crystal & symmetry & case & expt. & method & remark & result \\
\hline
MgCdHg2Se4 & P-1, no. 2 & -1.2% isotropic strain within the (010) plane & - & LC-ωPBE & - & calculated direct gap E_g,dir 6.656 eV \\
Ba3GeS4 & P4/mmm, no. 123 & - & - & DD-PBE0 & - & calculated direct gap E_g,dir 1.979 eV \\
Ga2Si2O7 & C2/m & -2.4% uniaxial strain along [001] & - & RS-DDH & - & calculated direct gap E_g,dir 6.768 eV \\
Sr6Ca6SnSi5 & P-6 & -1.5% biaxial strain in the (0001) plane & - & hybrid DFT (HSE06) & - & calculated direct gap E_g,dir 0.417 eV \\
C6H14P4O4Te2 & P-1, no. 2 & -1.2% isotropic strain within the (001) plane & - & DD-r2SCANH & - & calculated direct gap E_g,dir 1.684 eV \\
In2TeSe & P-6m2 & - & - & evGW0@r2SCAN & - & calculated direct gap E_g,dir 0.935 eV \\
K2TeCl4I2 & I4/mmm & - & - & DFT (LDA) & - & calculated direct gap E_g,dir 1.981 eV \\
C22H18N2O2S4 & P21/c & - & - & DSH & - & calculated direct gap E_g,dir 3.189 eV \\
HfZrTi2O8 & Cm, no. 8 & -0.8% isotropic strain within the (001) plane & - & BLYP & - & calculated direct gap E_g,dir 2.994 eV \\
Pb2Cu2ZnO2S2 & I4/mmm, no. 139 & - & - & DFT (PBEsol) & - & calculated direct gap E_g,dir 0.860 eV \\
GaSCl & R3m & - & - & HSE06+D3 & - & calculated direct gap E_g,dir 3.930 eV \\
K2SiAsP & Ima2, no. 46 & -1.6% axial strain in the [001] direction & - & BEEF-vdW & - & calculated direct gap E_g,dir 1.655 eV \\
Lu2Cu2SrPbS6 & Amm2, no. 38 & -0.75% axial strain in the [100] direction & - & hybrid DFT (HSE06) & - & calculated direct gap E_g,dir 2.698 eV; hole eff. mass (directional harmonic avg.) 2.100 m_e; energy difference ΔE with respect to the unstrained lattice 0.376 meV per atom; longitudinal stress in uniaxial tension (+) or compression (−) -0.768 GPa \\
SrPbZn2O2S2 & P3m1, no. 156 & +2.4% axial strain in the [11-20] direction & - & DD-r2SCANH & - & calculated direct gap E_g,dir 3.738 eV; median ħω of optical transitions 7.476 eV \\
carbon dioxide (CO2) & P42/mnm, no. 136 & under an applied pressure of 4 GPa & - & DFT (LDA) & - & calculated direct gap E_g,dir 6.848 eV \\
C5H5ClIAs & P21/m, no. 11 & under an applied pressure of 1 GPa & - & DD-RSH-CAM & - & calculated direct gap E_g,dir 4.168 eV \\
alpha-magnesium sesquicarbide & - & +2% (001) biaxial strain, out-of-plane dimension fixed & - & hybrid DFT (HSE06) & - & calculated direct gap E_g,dir 3.337 eV; hole eff. mass (directional harmonic avg.) 1.163 m_e; energy difference ΔE with respect to the unstrained lattice 7.610 meV per atom; mean in-plane normal stress in the tension-positive convention 4.797 GPa \\
IrAlCl6 & C2/m, no. 12 & - & - & MGGAC & - & calculated direct gap E_g,dir 3.097 eV \\
W2MoS4Te2 & Cm, no. 8 & +2% axial strain in the [010] direction & - & optB88-vdW & - & calculated direct gap E_g,dir 1.255 eV \\
LiLuF4 & I41/a & - & band gap 11.0 eV (scheelite) & hybrid DFT (HSE06) & - & calculated direct gap E_g,dir 10.09 eV; median ħω of optical transitions 15.57 eV \\
CdAlBr5 & Immm, no. 71 & - & - & DFT (LDA) & doubtful: the gap is so narrow that the bands may be crossed or inverted & calculated direct gap E_g,dir 0.190 eV \\
Zr3PtS6Se2 & P3m1, no. 156 & - & - & SCAN0 & - & calculated direct gap E_g,dir 2.651 eV \\
LiAgAl2Sn2Se8 & Imm2, no. 44 & +1% axial strain in the [001] direction & - & evGW0@PBEsol & - & calculated direct gap E_g,dir 0.703 eV; median ħω of optical transitions 5.079 eV \\
Mg2TeO5 & Cmcm & - & - & mTASK & - & calculated direct gap E_g,dir 4.101 eV \\
ZrSn2S3Se3 & Cm, no. 8 & - & - & HSE06+D3(BJ) & - & calculated direct gap E_g,dir 1.355 eV \\
CaSnS2 & P4/nmm, no. 129 & Pmn2₁ symmetry before optimization & - & hybrid DFT (HSE06) & - & calculated direct gap E_g,dir 0.914 eV; ΔE (vs. P21/m phase) -0.01 meV per atom \\
Al4SnSiS2 & I-4, no. 82 & - & - & hybrid DFT (HSE06) & - & calculated direct gap E_g,dir 1.862 eV; hole eff. mass (directional harmonic avg.) 0.406 m_e \\
HfPt2Se6 & C2/m, no. 12 & - & - & hybrid DFT (HSE06) & - & calculated direct gap E_g,dir 1.512 eV \\
ZrPtS4 & P2/m, no. 10 & +1% axial strain in the [001] direction & - & GW (G0W0@HSE06) & - & calculated direct gap E_g,dir 2.123 eV \\
Na2ZnSiSe4 & I-4 & at 6 GPa & - & CAM-B3LYP & - & calculated direct gap E_g,dir 5.924 eV \\
Cd4SnSe5 & I-4, no. 82 & - & - & hybrid DFT (HSE06) & - & calculated direct gap E_g,dir 2.109 eV \\
potassium trichloride (KCl3) & R-3m, no. 166 & - & - & DD-r2SCANH & - & calculated direct gap E_g,dir 6.098 eV \\